{"formula": "CsP", "sg": "P212121", "xc": "r2SCAN+rVV10", "mean Bader atomic volume of cesium [Å^3]": 37.7, "mean Bader atomic volume of phosphorus [Å^3]": 30.4}
{"formula": "Li2InAlF6", "sg": "Imm2, orthorhombic", "xc": "HSE06", "computed band gap [eV]": 5.06}